gas-phase reaction Nb(CH₃O)F₄ + CH₃OH → Nb(CH₃O)₂F₃ + HF; transition-state theory with Eckart tunneling on PW6B95-D3(BJ)//ωB97X-D3(BJ) (remark: the same calculation in ωB97M-V missed its lab check on rates; overstated, as the saddle lies below the reactants); common logarithm of the high-pressure limiting rate coefficient in cm³ molecule⁻¹ s⁻¹ at 100 °C -15.4; common logarithm of the high-pressure limiting rate coefficient in cm³ molecule⁻¹ s⁻¹ at 200 °C -15.3; common logarithm of the high-pressure limiting rate coefficient in cm³ molecule⁻¹ s⁻¹ at 300 °C -15.1; common logarithm of the high-pressure limiting rate coefficient in cm³ molecule⁻¹ s⁻¹ at 400 °C -15.0
the gas-phase reaction HfCp2Cl2 + cyclo[OSiH2OSiH2OSiH2] → Hf(OSiH2OSiH2OSiH2(cyclo[CHCHCHCHCH]))CpCl2, second reactant: a molecular model of a siloxane ring of three Si; surface modeled: silica; transition-state theory with Eckart tunneling on ωB97M-V//ωB97X-D3(BJ) (remark: not checked against measurements; another of the model's groups binds in the highest saddle, which may lie too low); common logarithm of the high-pressure limiting rate coefficient in cm³ molecule⁻¹ s⁻¹ at 100 °C -37.8; common logarithm of the high-pressure limiting rate coefficient in cm³ molecule⁻¹ s⁻¹ at 200 °C -33.2; common logarithm of the high-pressure limiting rate coefficient in cm³ molecule⁻¹ s⁻¹ at 300 °C -30.2; common logarithm of the high-pressure limiting rate coefficient in cm³ molecule⁻¹ s⁻¹ at 400 °C -28.0
gas-phase reaction WO(CH₃O)Cl₃ + CH₃OH → WO(CH₃O)₂Cl₂ + HCl; transition-state theory with Eckart tunneling on PW6B95-D3(BJ)//ωB97X-D3(BJ) (remark: the same calculation in ωB97M-V missed its lab check on rates; overstated, as the saddle lies below the reactants); common logarithm of the high-pressure limiting rate coefficient in cm³ molecule⁻¹ s⁻¹ at 100 °C -14.3; common logarithm of the high-pressure limiting rate coefficient in cm³ molecule⁻¹ s⁻¹ at 200 °C -14.4; common logarithm of the high-pressure limiting rate coefficient in cm³ molecule⁻¹ s⁻¹ at 300 °C -14.4; common logarithm of the high-pressure limiting rate coefficient in cm³ molecule⁻¹ s⁻¹ at 400 °C -14.3
abstraction reaction ZrCl₄ + GeH₃ → ZrCl₃ + GeH₃Cl in the gas phase; transition-state theory with Eckart tunneling on ωB97M-V//ωB97X-D3(BJ) (remark: not checked against measurements); common logarithm of the high-pressure limiting rate coefficient in cm³ molecule⁻¹ s⁻¹ at 100 °C -19.6; common logarithm of the high-pressure limiting rate coefficient in cm³ molecule⁻¹ s⁻¹ at 200 °C -18.3; common logarithm of the high-pressure limiting rate coefficient in cm³ molecule⁻¹ s⁻¹ at 300 °C -17.3; common logarithm of the high-pressure limiting rate coefficient in cm³ molecule⁻¹ s⁻¹ at 400 °C -16.7
gas-phase abstraction Rh(C2H4)2(acac) + Br → Rh(CH3C(O)CHC(CH2)O)(C2H4)2 + HBr, acac: acetylacetonate; transition-state theory with Eckart tunneling on ωB97M-V//ωB97X-D3(BJ) (remark: not checked against measurements; the pair may be trapped as a complex); common logarithm of the high-pressure limiting rate coefficient in cm³ molecule⁻¹ s⁻¹ at 100 °C -17.7; common logarithm of the high-pressure limiting rate coefficient in cm³ molecule⁻¹ s⁻¹ at 200 °C -16.4; common logarithm of the high-pressure limiting rate coefficient in cm³ molecule⁻¹ s⁻¹ at 300 °C -15.6; common logarithm of the high-pressure limiting rate coefficient in cm³ molecule⁻¹ s⁻¹ at 400 °C -14.9
the gas-phase silylation MoH2Cp2 + Si2Cl6 → MoH(SiCl3)Cp2 + SiHCl3; transition-state theory with Eckart tunneling on PBE0-D3(BJ)//ωB97X-D3(BJ) (remark: not checked against measurements; part of the path wasn't followed, so the barrier may be higher); common logarithm of the high-pressure limiting rate coefficient in cm³ molecule⁻¹ s⁻¹ at 100 °C -25.4; common logarithm of the high-pressure limiting rate coefficient in cm³ molecule⁻¹ s⁻¹ at 200 °C -23.4; common logarithm of the high-pressure limiting rate coefficient in cm³ molecule⁻¹ s⁻¹ at 300 °C -22.1; common logarithm of the high-pressure limiting rate coefficient in cm³ molecule⁻¹ s⁻¹ at 400 °C -21.2
the gas-phase protolysis Ga(CH3)3 + (CH3)2NNH2 → Ga(CH3N(CH3)NH)(CH3)2 + CH4; transition-state theory with Eckart tunneling on PW6B95-D3(BJ)//ωB97X-D3(BJ) (remark: the same calculation in ωB97M-V missed its lab check on rates); common logarithm of the high-pressure limiting rate coefficient in cm³ molecule⁻¹ s⁻¹ at 100 °C -23.2; common logarithm of the high-pressure limiting rate coefficient in cm³ molecule⁻¹ s⁻¹ at 200 °C -21.7; common logarithm of the high-pressure limiting rate coefficient in cm³ molecule⁻¹ s⁻¹ at 300 °C -20.5; common logarithm of the high-pressure limiting rate coefficient in cm³ molecule⁻¹ s⁻¹ at 400 °C -19.7
gas-phase protolysis Pt(CH3)(NH2)(cod) + NH3 → Pt(NH2)2(cod) + CH4, cod: 1,5-cyclooctadiene; transition-state theory with Eckart tunneling on r2SCAN-D4//ωB97X-D3(BJ) (remark: the same calculation in ωB97M-V missed its lab check on rates); common logarithm of the high-pressure limiting rate coefficient in cm³ molecule⁻¹ s⁻¹ at 100 °C -37.1; common logarithm of the high-pressure limiting rate coefficient in cm³ molecule⁻¹ s⁻¹ at 200 °C -32.5; common logarithm of the high-pressure limiting rate coefficient in cm³ molecule⁻¹ s⁻¹ at 300 °C -29.3; common logarithm of the high-pressure limiting rate coefficient in cm³ molecule⁻¹ s⁻¹ at 400 °C -27.0